Calculated properties

At the r2SCAN-D4//ωB97X-D3(BJ) level, the gas-phase dissociative electron attachment e⁻ + TiH(vinyl)3 → TiH(vinyl)2 + C2H3⁻ (remark: not checked against measurements) shows a 0 K thermochemical limit for the reaction of 2.31 eV.
According to detailed balance with unit sticking on rev-vdW-DF2, CH2CCHNH2 adsorbate on Al/Cu-terminated θ-phase CuAl2(101) (remark: this method missed its lab check on binding energies) has a log10 of the desorption rate constant in s⁻¹ at 200 °C of -3.6, a log10 of the desorption rate constant in s⁻¹ at 300 °C of 0.3 and a log10 of the desorption rate constant in s⁻¹ at 400 °C of 3.0.
According to PBEsol on HSE06 geometries, C on O's site next to Ti on Hf's site in monoclinic HfO2 (P21/c) (charge +1, spin 1/2, on the O site with 3 Hf at a mean 2.08 Å, about C1 symmetry) (remark: this charge is never the stable one) has a net spin magnetization summed over all C sites of 0.52 electrons, a net spin magnetization summed over all Hf sites of 0.07 electrons, a net spin magnetization summed over all O sites of 0.27 electrons and a net spin magnetization summed over all Ti sites of 0.14 electrons.
According to r2SCAN ΔSCF on r2SCAN+rVV10 geometries, a C atom (bonded to H, N and C; one of 2 alike) of intact adsorbed pyridine on bare bixbyite In2O3(111) (coverage 0.56 per nm²) (remark: not checked against measurements; less sure, as electrons probably drifted into a level that the hole pulls down) has a C 1s core-level shift relative to C bound to H, N and C in pyridine vapour of 0.07 eV and a final-state (screening) part of the C 1s shift (relative to C bonded to H, N and C in gaseous pyridine) of -1.40 eV.
According to DD-PBE0 on HSE06 geometries, a Ca-for-Al substitution in wurtzite AlN (charge +1, spin 1, about Cs symmetry, nucleus: N with 4 Al at 1.85 to 1.90 Å, 2.82 Å from the atom with the most spin, mean of 2 alike) has an a_iso(¹⁴N) of 1.56 MHz, a dipolar hyperfine coupling T of ¹⁴N (A∥ = A_iso + 2T) of 1.64 MHz, a ¹⁴N quadrupole coupling constant e²qQ/h of 0.16 MHz and a Voronoi spin population of the atom of 0.057 electrons.
At the transition-state theory on HSE06//r2SCAN+rVV10 with r2SCAN+rVV10's prefactor level, an isolated Nb atom on bare Si(100) with tilted surface dimers in p(2×2) order (remark: the same calculation in r2SCAN+rVV10 missed its lab check on barriers; assumes that the spin changes freely along the path) shows a single-path hopping rate in the most favourable direction at 25 °C of 3.6e-14 s⁻¹, a single-path hopping rate in the most favourable direction at 100 °C of 7e-09 s⁻¹, a single-path hopping rate in the most favourable direction at 250 °C of 0.0077 s⁻¹ and a single-path hopping rate in the most favourable direction at 400 °C of 17 s⁻¹.
At the DD-PBE0 on HSE06 geometries level, a Mn-for-Ga substitution in monoclinic InGaZnO4 (P2/m) (Ga and Zn ordered in rows, charge -1, spin 5/2, about Cs symmetry, nucleus: Zn with 4 O at 1.93 to 2.01 Å, 3.33 Å from the atom with the most spin, mean of 2 alike) (remark: the isotropic part lacks core polarization) shows a ⁶⁷Zn Fermi contact parameter a of 0.98 MHz and a Zn-67 anisotropic HFCC A_dip (A∥ = A_iso + 2A_dip) of 0.13 MHz.
At the DD-PBE0 on HSE06 geometries level, the Zr–F complex (Zr_Si–F_O) in alpha-quartz SiO2 (charge state 0, total spin 1/2, approximate point group C1) (remark: this charge is never the stable one) shows a net spin magnetization summed over all F sites of 0.10 electrons, a net spin magnetization summed over all O sites of 0.22 electrons, a net spin magnetization summed over all Si sites of 0.18 electrons and a net spin magnetization summed over all Zr sites of 0.50 electrons.
At the r²SCAN level, a Ga atom (neighbours O at 1.78, 1.79 and 1.83 Å; H at 1.70 Å; nearest metal Ga at 2.90 Å; 1.7 Å from the defect) at an O vacancy holding one H (charge +1; as H on metal; the missing O was bonded to 2 Ga and 1 Zn; nearest metals Ga at 2.0 Å, Ga at 2.0 Å, Zn at 2.6 Å, Ga at 3.1 Å and Ga at 3.3 Å) in a-Ga-Zn-O (cation ratio Ga:Zn = 5:1) (remark: not checked against measurements; a learned potential made the glass; without the cell's charged background, about 0.2 eV higher per unit of positive charge; with the core hole its sign may differ) shows an initial-state contribution to the Ga 1s binding energy shift from the average over Ga atoms in the defect-free film of 0.36 eV and an initial-state contribution to the Ga 1s binding energy shift, referenced to the same atom with no defect present of 0.70 eV.
According to r2SCAN ΔSCF, an O atom (neighbours In at 2.03 Å (which has 4 O), Ga at 2.12 Å (4 O), In at 2.15 Å (6 O), In at 2.28 Å (5 O); 2.33 Å from the defect) at an O vacancy holding one H (charge +1; as H on metal; the missing O was bonded to 1 In, 1 Ga and 1 Zn; nearest metals Ga at 1.8 Å, Zn at 1.9 Å, In at 2.3 Å, Ga at 3.2 Å and Ga at 3.5 Å) in amorphous In-Ga-Zn oxide (In:Ga:Zn = 3:2:1) (remark: not checked against measurements; a learned potential made the glass; without the cell's charged background, about 0.2 eV higher per unit of positive charge) has an E_B(O 1s) − ⟨E_B(O 1s, defect-free film)⟩ of 0.60 eV.
According to HSE06+D3(BJ), an extra hydrogen atom in an interstitial position near the boundary between HfO2 (amorphous) and WS2 (monolayer) (site 0.4 Å deep in the WS2 monolayer from interface 2, bound to 1 O (charge +1) or to 1 Hf (charge -1)) (remark: one site in one model; a metastable level; this method missed its lab check) has an ε(0/-1) − E_VBM (monolayer WS2) of 1.37 eV, an E_C − ε(0/-1) for monolayer WS2 of 0.70 eV, a thermodynamic charge-state transition energy (0/-1) measured from the valence band top of amorphous HfO2 of 2.72 eV and an E_C − E_t (0/-1, a-HfO2) of 2.83 eV.
At the HSE06 on r2SCAN+rVV10 geometries level, Mg/Ta co-doped tetragonal Hf0.5Zr0.5O2 (P42/nmc) with 6.25% Mg and 12.5% Ta on the cation sites (zero stress, one Hf13Zr13Ta4Mg2O64 special quasirandom structure (SQS)) (remark: not checked against measurements; the tetragonal cell is distorted, and is tetragonal only on average) shows a computed band-gap energy (counting any defect levels) of 5.17 eV.
According to r2SCAN with HSE06 band edges, a N interstitial defect in cubic ordered AlSb0.125As0.875 (F-43m) (chemically ordered alloy, growth conditions giving the lowest formation energy, Δμ(N) = -2.71 eV with respect to elemental N) (remark: a lower state may be missing; not checked against measurements) has a ΔE_f(q = +1) with the Fermi energy at the VBM of 3.73 eV, a ΔE_f(q = 0) with the Fermi energy at the VBM of 4.00 eV, a ΔE_f(q = -1) with the Fermi energy at the VBM of 5.19 eV, a ΔE_f(q = -2) with the Fermi energy at the VBM of 6.49 eV, a ΔE_f(q = -3) with the Fermi energy at the VBM of 7.53 eV and a defect formation enthalpy with the Fermi energy at midgap of 4.00 eV.
At the HISS level, a N-for-O substitution in anatase TiO2 (spin magnetic moments of 1 and 0 μB in charge states +2 and +1, respectively, metastable in charge state +1) (remark: one charge is never the lowest (negative U); it has rearranged away from the named sites; a lower electronic state was found; such values missed their lab check) shows a vertical photoionisation energy for electron release from charge state +1 of 2.48 eV.
According to r2SCAN+rVV10, Ge(110), with one H on each top Ge atom, after replacing 6.6 H per nm² by Br (1.36 nm² cell) has a Bader charge state (average net charge) of newly added Br attached to 1 Ge of -0.42 e and a mean Br-Ge bond length for added bromine bonded to 1 Ge of 2.315 Å.
At the HSE level, Mg on Mo's site in free-standing monolayer 2H-MoSe2 (remark: a charge is only barely stable) shows a favored charge state with the Fermi energy at the gap centre of -1 e, a most positive thermodynamically stable charge of 1 e and a minimum stable charge state of -1 e.